Computed values

At the rev-vdW-DF2 level, the reaction Hf(MeCp)2* → Hf(cyclo[C(CH2)CHCHCHCH])(MeCp)* + H* on Hf/N-terminated HfN(100) (remark: this method missed its lab check; the barrier may be too low, as DFT didn't follow the whole path) shows an activation barrier from the adsorbed reactant of 0.59 eV.
According to r²SCAN+rVV10, the reaction Si-C + H2S → Si-SH + H-C of one molecule with one Si-C bond in SiOCN (amorphous, 11 at% H, model formula Si₄₀O₄₀N₁₈C₁₀H₁₄) (at one 1.88 Å bond picked as typical, with the attacked Si bonded to 2 O, 1 N and 1 C, and the leaving C to 4 Si at angles of 105°, 111° and 122° to the bond, in the product) (remark: the glass is a bond-switching model) has a Bader charge of the attacked Si of 3.04 e, a Bader charge of the leaving C of -2.13 e, a Bader charge of the molecule's S of -0.61 e and a Bader charge of the transferred H of 0.07 e.